| formula | system | theory | remark | result |
|---|---|---|---|---|
| reduced-density amorphous InGaZnO4 (ρ = 5.53 g cm⁻³) | O atom (bonded to 1 In and 2 Ga; 3.16 Å from the defect) at an O vacancy with one H 2.7 Å away (charge -1; as H on metal; the missing O was bonded to 1 Ga and 2 Zn; the metals nearest to the vacant site are Ga at 1.4 Å, Zn at 1.8 Å, Ga at 2.9 Å, Zn at 3.4 Å and Ga at 3.7 Å) | HSE06 on r2SCAN geometries | such values missed their lab check; a learned potential made the glass; metals trap two of the electrons, and in HSE06 such forms are almost never as stable as charge +1 | ¹⁷O NMR quadrupolar coupling parameter C_Q 5.74 MHz |
| amorphous In-Zn oxide (In:Zn = 2:1) | O atom (bonded to 2 In and 2 Zn; 3.80 Å from the defect) at interstitial H (charge -1; as H on metal; nearest metals In at 1.8 Å, In at 1.9 Å, Zn at 2.9 Å, In at 3.0 Å and In at 3.2 Å) | LAK on r2SCAN geometries | such values missed their lab check; a learned potential made the glass; usually not the lowest form at this charge | ¹⁷O NMR quadrupolar coupling parameter C_Q -2.24 MHz |
| amorphous Ga-Zn oxide (Ga:Zn = 5:1) | O atom (bonded to 2 Ga and 1 Zn; 2.80 Å from the defect) at interstitial H (charge +1; as a hydroxyl; nearest metals Ga at 2.4 Å, Ga at 2.4 Å, Ga at 2.8 Å, Ga at 3.0 Å and Ga at 3.1 Å) | HSE06 on r2SCAN geometries | such values missed their lab check; a learned potential made the glass | ¹⁷O NMR quadrupolar coupling parameter C_Q 6.29 MHz |
| amorphous In-Ga oxide (In:Ga = 1:2) | O atom (bonded to 2 In and 1 Ga; 2.71 Å from the defect) at an O vacancy holding one H (charge -1; as H on metal; the missing O was bonded to 3 In and 1 Ga; nearest metals Ga at 1.8 Å, In at 2.2 Å, In at 2.4 Å, In at 2.7 Å and Ga at 2.8 Å) | r2SCAN | such values missed their lab check; a learned potential made the glass; metals trap two of the electrons, and in HSE06 such forms are almost never as stable as charge +1; includes a lasting rearrangement of the glass | ¹⁷O NMR quadrupolar coupling parameter C_Q 5.14 MHz; quadrupole asymmetry parameter η 0.81 |
| a-InGaZnO (In:Ga:Zn = 5:1:3) | O atom (bonded to 3 In at 2.03 to 2.26 Å), defect-free quenched configuration #5 | r2SCAN | such values missed their lab check; a learned potential made the glass | ¹⁷O NMR quadrupolar coupling parameter C_Q 4.07 MHz; quadrupole asymmetry parameter η 0.51 |
| a-InGaZnO (In:Ga:Zn = 3:1:1) | O atom (bonded to 3 In and 1 Ga; 3.40 Å from the defect) at an O vacancy with one H 3.4 Å away (charge -1; as H on metal; the missing O was bonded to 2 In, 1 Ga and 1 Zn; the metals nearest to the vacant site are In at 1.9 Å, In at 1.9 Å, In at 2.5 Å, Zn at 2.5 Å and Ga at 3.3 Å) | HSE06 on r2SCAN geometries | such values missed their lab check; a learned potential made the glass; metals trap two of the electrons, and in HSE06 such forms are almost never as stable as charge +1 | ¹⁷O NMR quadrupolar coupling parameter C_Q 3.06 MHz |
| amorphous In-Ga-Zn oxide (In:Ga:Zn = 3:2:1) | O atom (bonded to 3 In and 1 Ga; 2.65 Å from the defect) at an O vacancy holding two H (charge +2; as one H on metal and a hydroxyl; the missing O was bonded to 3 In and 1 Ga; nearest metals In at 2.1 Å, In at 2.2 Å, Ga at 2.4 Å, In at 2.4 Å and Ga at 3.7 Å) | HSE06 on r2SCAN geometries | such values missed their lab check; a learned potential made the glass; the sign means little, as η is near 1 | ¹⁷O NMR quadrupolar coupling parameter C_Q -1.86 MHz |
| a-Ga-Zn-O (cation ratio Ga:Zn = 2:1) | O atom (bonded to 3 Ga; 3.21 Å from the defect) at interstitial H (charge +1; as a hydroxyl; nearest metals Zn at 2.4 Å, Ga at 2.5 Å, Ga at 2.8 Å, Ga at 2.8 Å and Ga at 2.9 Å) | LAK on r2SCAN geometries | such values missed their lab check; a learned potential made the glass; includes a lasting rearrangement of the glass | ¹⁷O NMR quadrupolar coupling parameter C_Q 4.84 MHz |